Calculated properties

| Formula | Case | Theory | Remark | Transition-state energy relative to the isolated neutral passivated site and gas-phase H$_{2}$O [eV] |
|---|---|---|---|---|
| N3≡Ga• dangling bond near the Al$_{2}$O$_{3}$/Al$_{0.25}$Ga$_{0.75}$N(0001) interface | 0.9 Å into the Al0.25Ga0.75N from interface 1, the Ga face, (0001), of Al0.25Ga0.75N against Al2O3, total charge 0, reaction: among the atoms of Ga-F + H2O, a step that breaks Ga-F, O-Al, Al-F and O-H and forms O-H, Al-O and Al-F | HISS | one path at one site in one model; a more direct path may be much lower; not checked against measurements | 1.48 |